Calculated properties

* ordered PbZn0.5Hg0.5Te2 [No. 10]: r2SCAN a 7.643 Å, unit cell dimension b 4.386 Å, unit-cell edge length c 7.642 Å, volumetric mass density 8.194 g cm⁻³, average distance from each atom to its closest neighbor 3.035 Å, average distance from Zn to its 6 nearest neighbors 2.960 Å